Calculated properties

A Ga atom (bonded to 4 O; 3.46 Å from the defect) at interstitial H (charge +1; as a hydroxyl; nearest metals Ga at 2.4 Å, Ga at 2.5 Å, Zn at 2.5 Å, Ga at 2.6 Å and Ga at 3.4 Å) in amorphous GaZnO_x (Ga/Zn = 2/1) was studied in LAK on r²SCAN geometries (remark: such values missed their lab check; a learned potential made the glass; includes a lasting rearrangement of the glass), where its quadrupole interaction constant C_Q of the ⁷¹Ga nucleus equals 19.5 MHz.
Within HSE06, the Ga self-interstitial in zinc-blende gallium phosphide (total magnetization (μB): 0 for q = +3, 1 for q = +2) (remark: such values missed their lab check) is found to have an emission bandwidth at 0 K for electron capture by a center of charge +3 of 0.16 eV.
Within LC-ωPBE-D3(BJ)/SMD//B3LYP-D4 with no outer waters and a literature proton hydration energy, the acid–base equilibrium [V(NH3)(H2O)5]³⁺ ⇌ H⁺ + [V(NH3)(OH)(H2O)4]²⁺ in aqueous medium (remark: the same calculation in ωB97M-V/SMD missed its lab check; the method's mean absolute error on like measurements is 4.1 log units) is found to have a pK_a at 25 °C of -4.5.
A PKA on the N sublattice of boron nitride (BN) in F-43m, no. 216 (single 32.6 eV recoil event, 4 B nearest neighbours, 184-atom supercell at 0 K, initial velocity ~3° from [111] and 68° from the vector to one of those neighbours, aimed to miss the B atom 4.7 Å ahead by 0.2 Å) was studied in PBEsol on r²SCAN geometries (remark: not checked against measurements), where its max. PE over trajectory frames (perfect lattice taken as zero) equals 24.20 eV.
The reaction Si-N + HCl → Si-Cl + H-N of one molecule with one Si-N bond in Si4O5N2 glass (FS, typical bond of 1.71 Å, Si bonded to 1 O and 3 N, leaving N to 3 Si at 113° and 119° to it) was studied in r²SCAN+rVV10 (remark: a learned potential made the glass; the attacked bond doesn't fully break), where its Si(attacked)–N(leaving) distance equals 1.85 Å, its separation between the Si under attack and the incoming molecule's Cl equals 2.42 Å, its separation between the incoming molecule's Cl and the transferred H equals 2.50 Å and its distance between the leaving N and the transferred H equals 1.04 Å.
Within HISS, an O vacancy near the interface of Al2O3 on As-terminated GaAs(001) (4.0 Å into the amorphous Al2O3 from interface 1, the upper As-terminated (001) face of GaAs against Al2O3, at a site bonded to 3 Al) (remark: one site in one model; one charge is only metastable; not converged with the cell's size; the same calculation in HSE06 missed its lab check) is found to have an ε(+1/0) − E_VBM, GaAs of -0.30 eV.
Within r²SCAN+rVV10//rev-vdW-DF2, the reaction Sc(MeCp)3* → Sc(MeCp)2* + (MeCp)* on Al/Sc-terminated Al3Sc(111) precovered with 6.9 CH3 per nm² (surface cell area 2.03 nm²) (remark: the same calculation in rev-vdW-DF2 missed its lab check on clean surfaces' barriers; only an estimate, as no saddle converged) is found to have a forward activation barrier from the adsorbed reactant of 2.06 eV and an apparent activation barrier, referenced to the gas-phase reactant of 1.44 eV.
the 8-formula-unit SrTiO3 perovskite supercell with 4 Ba substituted for Sr and 4 Zr for Ti (P1, one SQS, σij = 0, pseudocubic frame with a ≤ b ≤ c) was studied in PBEsol (remark: the same calculation in PBEsol on the r2SCAN+rVV10 structure missed its lab check), where its optical dielectric constant along the a axis equals 5.30, its high-frequency relative permittivity ε∞ in the b direction equals 5.28 and its electronic (ion-clamped) permittivity along c equals 5.22.
An ordered monolayer of the phosphonic acid C11H23O3P (R-PO(OH)2 → RPO3H* + H*, R = undec-10-enyl, H* on a surface anion) on bare AlN(10-10) (4.32 molecules per nm², 2 per cell) was studied in rev-vdW-DF2 (remark: protons moved, so the layer isn't quite the equation's product; the molecules pull a cation off the surface, and may etch it), where its number of gauche torsions along the tails, Ng equals 0 per cell, its avg. no. of bonds to substrate equals 3 per molecule and its mean molecule–substrate oxygen–aluminum bond distance equals 1.83 Å.
A C-on-Si antisite defect next to an interstitial H atom in 3C-silicon carbide (3C polytype, charge 0, spin 1/2, about C3v symmetry, nucleus: Si with 4 C at 1.87 to 1.95 Å, 3.06 Å from the atom with the most spin, mean of 6 alike) was studied in r²SCAN on HSE06 geometries (remark: the isotropic part lacks core polarization), where its isotropic hyperfine interaction with the ²⁹Si nucleus equals -12.4 MHz and its anisotropic ²⁹Si hyperfine constant b (A∥ = a + 2b) equals -1.96 MHz.
Within r2SCAN, an O atom (bonded to 3 In and 1 Zn; 2.95 Å from the defect) at an O vacancy holding two H (charge 0; as two H on metals; the missing O was bonded to 2 In and 1 Zn; nearest metals Zn at 2.0 Å, In at 2.2 Å, In at 2.5 Å, Zn at 2.7 Å and In at 3.5 Å) in amorphous InZnO_x (In/Zn = 5/1) (remark: not checked against measurements; a learned potential made the glass; includes a lasting rearrangement of the glass; with the core hole its sign may differ) is found to have an O 1s BE shift (initial state only) vs. mean O BE of the defect-free film of 0.21 eV and a defect-induced initial-state shift in the O 1s binding energy of the same atom of -0.38 eV.
Within B3LYP-D4/C-PCM, the second transition state in the aqueous cleavage of the Ge-Ge bond of GeH-Ge at a corner of a ten-atom cage cut from germanium and capped with H, as on a (111) face (a cluster model of germanium) by water (3 further explicit waters, in pure water, direct path with no adduct; at this point: H transfer) is found to have an internuclear distance of the scissile Ge–Ge bond to the leaving group of 4.229 Å and an imaginary frequency (absolute value) of 1315 1/cm.
AlClF2* → AlF2* + Cl* on the Al-terminated NiAl(100) surface was studied in r²SCAN+rVV10//rev-vdW-DF2 (remark: the same calculation in rev-vdW-DF2 missed its lab check), where its forward activation barrier from the adsorbed reactant equals 0.45 eV and its apparent activation barrier, referenced to the gas-phase reactant equals -2.64 eV.
Within r²SCAN with HSE06 band edges, an interstitial K atom in alpha-calcium fluoride (μi = μi(pure element) for every species) (remark: a lower state may be missing; not checked against measurements) is found to have a ΔHf (EF = E_VBM + Eg/2) of 0.38 eV and a ground-state defect charge for EF − EV = Eg/2 of 1 e.
Within HISS, N interstitial defect near the interface between SiO2 and the underlying Si3N4 (1.1 Å past interface 2 into the amorphous SiO2, for q = +1 bound to 1 N + 1 Si, for q = -3 bound to 3 Si) (remark: one site in one model; includes a wider rearrangement of the stack; the defect moves or rebonds away from this site; not converged with the cell's size; an unsure charge correction; the same calculation in HSE06 missed its lab check) is found to have a Fermi level above the amorphous Si3N4 VBM at which charge states -1 and -3 have equal formation energy of 3.28 eV.
Within r²SCAN+rVV10, a single Cu adatom on Al(111) with 0.25 ML Ir substituted into the top layer (remark: not checked against measurements; a lower route may have been missed; a lower site may have been missed; the adatom is metastable, as it's lower once it enters or rearranges the surface; it may sink or react before it hops; the adatom is partly embedded, or the surface buckles under it; probably depends on the cell's size; the added element's arrangement is assumed) is found to have a lowest-barrier direction's hop activation energy of 1.742 eV.
Within rev-vdW-DF2, atomic Ni adsorbed on Ni/Si-terminated NiSi(010) (axes b < a < c) (remark: this method missed its lab check) is found to have a formation energy with solid elemental Ni as reference of -0.43 eV.
Within r2SCAN, an O atom (bonded to 1 In and 3 Zn; 3.33 Å from the defect) at interstitial H (charge +1; as a hydroxyl; nearest metals Zn at 2.5 Å, In at 2.6 Å, Zn at 2.7 Å, Ga at 2.9 Å and Zn at 2.9 Å) in amorphous In-Ga-Zn-O (In:Ga:Zn = 2:1:1) (remark: not checked against measurements; a learned potential made the glass; includes a lasting rearrangement of the glass; without the cell's charged background, about 0.2 eV higher per unit of positive charge; with the core hole its sign may differ) is found to have an O 1s BE shift (initial state only) vs. mean O BE of the defect-free film of 0.28 eV and a defect-induced initial-state shift in the O 1s binding energy of the same atom of 0.04 eV.
Within HSE06, substitutional Si on the S site in freestanding GaS monolayer is found to have a charge state with the lowest formation energy at midgap EF of 0.00 e, a stable charge state, max. of 1 e and a minimum stable charge state of -1 e.
one O2 molecule on free-standing monolayer 1H-MoS2 with one Mo vacancy (dissociated and chemisorbed) was studied in r²SCAN+rVV10 (remark: one such state, which may not be the lowest), where its calculated gap between the highest occupied and lowest unoccupied states at Γ for a sheet supercell of 80 atoms equals 0.25 eV.
The band of the N-H stretch of weakly hydrogen-bonded NH2 bonded to Hf and Si (the lower in wavenumber of 2 such; one mode per cell) at the reacting site after the step N-H* + Hf(NEtMe)4 → N-Hf(NEtMe)3* + HNEtMe on α-cristobalite SiO2(101) at a coverage of 4.9 NH2 nm⁻² (cell area 1.6 nm²) was studied in PBEsol (remark: one of several forms of this termination; the product may have lower forms), where its mean internuclear distance r of the bonds taking part in the stretch equals 1.046 Å.
Within rev-vdW-DF2, an ordered monolayer of the amine C10H6F17N (R-NH2 → RNH2*, R = 1H,1H,2H,2H-perfluorodecyl) on bare tetragonal SrTiO3(001), SrO-ended (3.3 molecules per nm², 1 per cell) (remark: not checked against measurements) is found to have a per-molecule reaction energy ΔEr (from the uncoated surface and gaseous reactant, ΔEr < 0 favorable) of -1.26 eV and a grafting energy per unit area from the vapour onto the ungrafted surface (negative = favourable) of -4.2 eV/nm².
Within LC-ωPBE-D3(BJ)/SMD//B3LYP-D4, the aqueous Si-N bond cleavage of SiF2-NH within the ring cluster SiF2NH(SiH2NH)3 (silicon nitride model) by F⁻ (3 extra explicit H2O, [etchant] = 1 M, associative alternative to the lowest pathway found) (remark: this method missed its lab check; ωB97M-V's Si-N barriers are far below those from measured etch rates) is found to have a Gibbs energy of activation at 25 °C taken as the largest increase from the reactants or any preceding minimum of 64.9 kJ mol⁻¹.
Within LDA, a CuInP2S6-type AgSbP2Se6 monolayer (undistorted form, lattice and atoms fully relaxed) (remark: not checked against measurements) is found to have an energy relative to the polar phase of 65.37 meV per 10-atom cell.
H2O2 + Si(OH)3(OGeF3) → GeF3(OOH) + Si(OH)4 (in water) (pure water as a continuum only, non-dissociated solutes at 1 mol/L) was studied in ωB97M-V/C-PCM//B3LYP-D4 (remark: checked against only a few measurements), where its ΔrG(25 °C) equals 29.0 kJ mol⁻¹.
Within optB88-vdW//rev-vdW-DF2, the reaction Ru(dmbd)(CO)3* → Ru(CH3C(CH)C(CH2)CH3)(CO)3* + H* on Ru(10-15) precovered with 1.2 dmbd per nm² (1.69 nm² cell, dmbd: 2,3-dimethylbutadiene) (remark: the same calculation in rev-vdW-DF2 missed its lab check on clean surfaces' barriers) is found to have an apparent activation barrier, referenced to the gas-phase reactant of -3.36 eV.
a sodium adatom on iridium (111) was studied in transition-state theory on PBEsol with r²SCAN+rVV10's prefactor (remark: the same calculation in r2SCAN+rVV10 missed its lab check on barriers; only a scale, as the barrier is under 3 kT), where its hopping rate per path in the easiest direction at 25 °C equals 5.6e+11 s⁻¹, its hopping rate per path in the easiest direction at 100 °C equals 6.5e+11 s⁻¹, its hopping rate per path in the easiest direction at 250 °C equals 7.8e+11 s⁻¹ and its hopping rate per path in the easiest direction at 400 °C equals 8.6e+11 s⁻¹.
Within harmonic transition-state theory on optB88-vdW//rev-vdW-DF2, the reaction Ti(N(CH3)2)3(NH2)(Cp)* → Ti(N(CH3)2)3(Cp)* + NH2* on N/Ti-terminated TiN(100) (remark: the same calculation in rev-vdW-DF2 missed its lab check on barriers) is found to have a lg(k_rev/s⁻¹) at 300 °C, site-normalised, unit coverages of 11.5.
Within r2SCAN, near-interface Ge dangling bond (Ge_3 back-bonds) with added SH, Al2O3 on Ge(001) (0.5 Å deep in Ge, interface 2, bottom Ge(001)/Al2O3 interface) (remark: one site in one model; shallow levels aren't counted; a lower structure may be missing) is found to have a thermodynamically stable charge state across the entire band gap of Ge of 0.00 e.
An O atom (neighbours Ga at 1.80 Å (which has 4 O), Ga at 1.86 Å (5 O)) in amorphous In-Ga-Zn-O (In:Ga:Zn = 2:3:1) (sample 4, generated by quenching, no defect introduced, smeared by 1 eV, energy axis anchored to the peak position measured for ZnO) was studied in r²SCAN with half a core hole (remark: such values missed their lab check; a learned potential made the glass), where its oxygen K-edge XAS onset (0.25 Mb cross-section threshold) equals 531.78 eV, its center of gravity of the O K-edge absorption from 528 to 548 eV equals 538.89 eV, its O K-edge NEXAFS peak position (1st of 3) equals 533.4 eV, its O K-edge XAS peak position (peak 2 of 3) equals 536.3 eV and its photon energy at the 3rd of 3 O K-edge absorption maxima equals 540.8 eV.
H/WSi2(112) (tetragonal, Si termination, F precoverage 12.1 nm⁻²) (surface cell area 1.24 nm²) was studied in optB88-vdW//rev-vdW-DF2 (remark: the same calculation in rev-vdW-DF2 missed its lab check on clean surfaces; the surface itself rearranges; the layer has a lower arrangement that the search missed; the search may have missed a lower arrangement of the layer; may include a further rebuilding of the surface), where its ΔEf (vs. H2(g)) equals -0.36 eV and its coverage-induced change in adsorption energy from the clean surface (positive if weaker) equals 0.22 eV.
Within r²SCAN+rVV10 with HSE06 band edges, an interstitial Fe atom in MgZnSe2 in P-4m2, no. 115 (atomically ordered alloy) (remark: a lower state may be missing) is found to have a lowest thermodynamically stable charge state of 0.00 e.